Simulation summary

1. Mg6SO3Se2 (space group P1), +2% biaxial strain in the (100) plane: r2SCAN meta-GGA cell length a 6.125 Å, b-axis length 6.342 Å, length of lattice vector c 6.542 Å, volumetric mass density 2.992 g/cm^3, average nearest-neighbor distance 2.129 Å, shortest Mg–neighbor distance in the first coordination shell 1.973 Å
2. Cu4PdSb (space group F-43m): SCAN volume per atom 14 Å³ per atom